First-principles data

Task: estimate the r²SCAN+rVV10 result for a single S adatom on the Cu(100) surface.
Answer: distance to the nearest Cu atom (at the easiest hop's saddle) 2.14 Å, height above the clean surface's outermost atom (at the easiest hop's saddle) 1.70 Å, Bader charge (at the easiest hop's saddle) -0.65 e and magnitude of its Hirshfeld spin moment (at the easiest hop's saddle) 0.00 μB

Task: estimate the r²SCAN+rVV10 result for a single Cu adatom on one layer of pseudomorphic Cu on Pt(111) (remark: the added element's arrangement is assumed).
Answer: distance to the nearest Cu atom (at the easiest hop's saddle) 2.30 Å, height above the clean surface's outermost atom (at the easiest hop's saddle) 1.60 Å, Bader charge (at the easiest hop's saddle) -0.02 e and magnitude of its Hirshfeld spin moment (at the easiest hop's saddle) 0.00 μB